Computed values

| crystal | system | method | remark | ground-state O partial charge from intrinsic atomic orbitals [e] |
|---|---|---|---|---|
| model 2 of the HfO$_2$/SiO$_2$/Si(001) stack | O atom (bonded to 2 Si at 1.63 to 1.64 Å with an angle of 151°; 2.0 Å from the defect's centre; 0.1 Å into the Si from the Si/SiO2 interface at the channel's lower face) at a Si dangling bond (backed by two Si and one O) with added F (charge 0; at the Si/SiO2 interface at the channel's lower face) in a stack | HSE06 | one small model of the interface | -0.90 |
| all-amorphous Hf$_{0.5}$Zr$_{0.5}$O$_2$-on-SiO$_2$ stack | O atom (bonded to 3 Hf at 1.99 to 2.27 Å; 3.3 Å from the defect's centre; 4.3 Å into the amorphous Hf0.5Zr0.5O2 from the interface) at interstitial H (charge -2; spin moment 1 μB; 4.5 Å into the amorphous Hf0.5Zr0.5O2 from the interface) in a stack | HSE06 | one small model of the interface; includes a wider rearrangement of the stack | -0.73 |
| all-amorphous ZrO$_2$-on-Al$_2$O$_3$ stack | O atom (bonded to 3 Zr at 2.07 to 2.23 Å; 3.2 Å from the defect's centre; 5.9 Å into the amorphous ZrO2 from the other interface) at an O vacancy (charge 0; 5.7 Å into the amorphous ZrO2 from the interface) in a stack | HSE06 | one small model of the interface; includes a wider rearrangement of the stack | -0.84 |
| HfO$_2$/SiO$_2$ on strained Si$_{0.5}$Ge$_{0.5}$(001) lattice-matched in plane to Si | O atom (bonded to 2 Si at 1.63 to 1.66 Å with an angle of 142°; 3.4 Å from the defect's centre; 1.0 Å into the amorphous SiO2 from the Si0.5Ge0.5/SiO2 interface at the channel's upper face) at a Si dangling bond (backed by two Si and one Ge) (charge 0; spin moment 1 μB; 0.6 Å into the Si0.5Ge0.5 from the Si0.5Ge0.5/SiO2 interface at the channel's upper face) in a stack | HSE06 | one small model of the interface; the alloy is an ordered stand-in | -0.90 |
| all-amorphous Al$_2$O$_3$-on-InGaZn$_4$O$_7$ stack | O atom (bonded to 3 Al at 1.76 to 1.83 Å; 3.4 Å from the defect's centre; 4.1 Å into the amorphous Al2O3 from the interface) at an O vacancy with 2 N in place of 2 O beside it (charge 0; 0.7 Å into the amorphous Al2O3 from the interface) in a stack | HSE06 | one small model of the interface; includes a wider rearrangement of the stack; atoms move off their sites | -0.92 |